DFT results

formula, case, method, remark, result
"Se-doped Ge (Fd-3m, 6.8×10²⁰ cm⁻³, 1.56 at.% substitutional Se)", "periodically repeated neutral dopants, lattice constants fixed at the undoped r2SCAN values, no SOC, L-point conduction band edge", TASK on r2SCAN geometries, not checked against measurements; its carriers are neither clearly free nor bound, shift on doping of the lowest level into which the conduction band edge splits -0.732 eV; spectral weight of the lowest level into which the conduction band edge splits 13 %; shift on doping of the second-lowest level into which the conduction band edge splits -0.030 eV; spectral weight of the second-lowest level into which the conduction band edge splits 74 %
HfS2 (P-3m1) with 1.04% Br substitution for S (3.1×10²⁰ cm⁻³), "periodically doped bulk layered solid, neutral dopants, cell held at the pristine r2SCAN+rVV10 size and shape, no spin-orbit interaction", LAK on r2SCAN+rVV10 geometries, not checked against measurements, shift on doping of the lowest level into which the conduction band edge splits -0.060 eV; spectral weight of the lowest level into which the conduction band edge splits 23 %; shift on doping of the second-lowest level into which the conduction band edge splits -0.015 eV; spectral weight of the second-lowest level into which the conduction band edge splits 58 %; shift on doping of the third-lowest level into which the conduction band edge splits 0.090 eV; spectral weight of the third-lowest level into which the conduction band edge splits 17 %
GaP (F-43m) with Ge on 3.12% of the Ga sites (7.7×10²⁰ cm⁻³), "periodic array of neutral dopants, at the undoped r2SCAN lattice, no spin-orbit coupling", LAK on r2SCAN geometries, not checked against measurements; its carriers are neither clearly free nor bound; the conduction band edge is ill-defined, shift on doping of the lowest level into which the conduction band edge splits (majority spin) -0.226 eV; spectral weight of the lowest level into which the conduction band edge splits (majority spin) 34 %; shift on doping of the second-lowest level into which the conduction band edge splits (majority spin) -0.002 eV; spectral weight of the second-lowest level into which the conduction band edge splits (majority spin) 56 %; shift on doping of the third-lowest level into which the conduction band edge splits (majority spin) 0.212 eV; spectral weight of the third-lowest level into which the conduction band edge splits (majority spin) 9 %
"MgZnO2:Ge (Pmc2₁, No. 26) with Ge substituting for 3.12% of the Mg (6.6×10²⁰ cm⁻³)", "neutral dopants arranged periodically in an ordered alloy, fixed undoped r2SCAN cell, without spin-orbit interaction", LAK on r2SCAN geometries, not checked against measurements, shift on doping of the lowest level into which the conduction band edge splits -1.424 eV; spectral weight of the lowest level into which the conduction band edge splits 15 %; shift on doping of the second-lowest level into which the conduction band edge splits 0.207 eV; spectral weight of the second-lowest level into which the conduction band edge splits 83 %
cubic BN (F-43m) with Ge at 1.56% of the N positions and a dopant density of 1.3 × 10²¹ /cm³, "ordered neutral dopants, r2SCAN lattice parameters of the pristine host, site symmetry 3m, spin-orbit coupling neglected", HSE06 on r2SCAN geometries, "not checked against measurements; another form is close in energy, and other methods may prefer it", shift on doping of the lowest level into which the conduction band edge splits (minority spin) -0.035 eV; spectral weight of the lowest level into which the conduction band edge splits (minority spin) 32 %; shift on doping of the second-lowest level into which the conduction band edge splits (minority spin) 0.041 eV; spectral weight of the second-lowest level into which the conduction band edge splits (minority spin) 66 %
Se-site-doped 2H-MoSe2 (P63/mmc) with an atomic ratio I/(Se + I) of 2.08% (6.7×10²⁰ cm⁻³), "periodically doped bulk layered solid, neutral dopants, cell held at the pristine r2SCAN+rVV10 size and shape, no spin-orbit interaction", r2SCAN on r2SCAN+rVV10 geometries, not checked against measurements, shift on doping of the lowest level into which the conduction band edge splits (majority spin) -0.160 eV; spectral weight of the lowest level into which the conduction band edge splits (majority spin) 41 %; shift on doping of the second-lowest level into which the conduction band edge splits (majority spin) -0.009 eV; spectral weight of the second-lowest level into which the conduction band edge splits (majority spin) 53 %
GaSb (F-43m) with Te replacing 1.56% of the Sb atoms (2.7×10²⁰ cm⁻³), "periodic impurity array (q = 0), undoped r2SCAN+rVV10 latt. params., w/o SOC", LAK on r2SCAN geometries, not checked against measurements, shift on doping of the lowest level into which the conduction band edge splits -0.077 eV; spectral weight of the lowest level into which the conduction band edge splits 76 %; shift on doping of the second-lowest level into which the conduction band edge splits 0.054 eV; spectral weight of the second-lowest level into which the conduction band edge splits 21 %
HfS2 (P-3m1) with 2.08% Ta substitution for Hf (3.1×10²⁰ cm⁻³), "periodically doped bulk layered solid, neutral dopants, cell held at the pristine r2SCAN+rVV10 size and shape, no spin-orbit interaction", r2SCAN on r2SCAN+rVV10 geometries, not checked against measurements; its carriers are neither clearly free nor bound; the conduction band edge is ill-defined, shift on doping of the lowest level into which the conduction band edge splits (majority spin) -0.218 eV; spectral weight of the lowest level into which the conduction band edge splits (majority spin) 13 %; shift on doping of the second-lowest level into which the conduction band edge splits (majority spin) -0.161 eV; spectral weight of the second-lowest level into which the conduction band edge splits (majority spin) 29 %; shift on doping of the third-lowest level into which the conduction band edge splits (majority spin) 0.049 eV; spectral weight of the third-lowest level into which the conduction band edge splits (majority spin) 52 %